Calculated properties

[r2SCAN+rVV10] bare GaN(10-10), etch step *GaCl + Cl2(g) → *GaCl-Cl + Cl (on 1 N) (Cl2 splitting its Cl-Cl bond; once the site has reacted with 1 Cl2), 0.99 nm² cell (remark: the saddle covers only a later part of the step): Bader charge of the reacting Ga atom at the transition state = 1.67 e, Bader charge of the reacting N atom at the transition state = -1.15 e